- adsorbate-free Mo(110) surface, ordered monolayer of the carboxylic acid C3H6O2 (R-COOH → RCOO* + ½ H2, R = ethyl), 4.77 molecules per nm², 1 per cell: BEEF-vdW on rev-vdW-DF2 geometries (remark: this kind of calculation missed its lab check; such changes were mostly too negative; a carboxylate has bent over, and binds through its carbon too) work function change upon coating -0.74 eV
- CsCl-structured ScAl(110) with 1 N adatom/cell, 128 Å² surface cell: r2SCAN (remark: not checked against measurements; the bare face reconstructs in this cell) fraction of reflected electrons with conserved in-plane wavevector 0.80, proportion of electrons scattered into another band on reflection 0.08